Calculated properties

rev-vdW-DF2 gives ordered H2Al0.5In0.5Cl5 (P1) an enthalpy of formation of -0.96 eV/atom.

PBEsol predicts that HfTiNbN3 (P3m1) has an enthalpy of formation of -1.65 eV/atom.

LDA predicts that AlPSiS (P3m1) has an enthalpy of formation of -0.54 eV/atom.

PBEsol predicts that Zn3V2O8 (R-3m) has an enthalpy of formation of -1.96 eV/atom.